Computed values

When Ga on As's site next to S on As's site in zinc-blende GaAs in F-43m (charge +1, spin 1, about Cs symmetry, nucleus: As with 4 Ga at 2.45 to 2.47 Å, 4.01 Å from the atom with the most spin, mean of 2 alike) is calculated with DD-PBE0 on HSE06 geometries (remark: the ground state is unsure; the isotropic part lacks core polarization), the isotropic ⁷⁵As hyperfine coupling a is 12.5 MHz and the axial ⁷⁵As hyperfine coupling b (A∥ = a + 2b) is 11.5 MHz.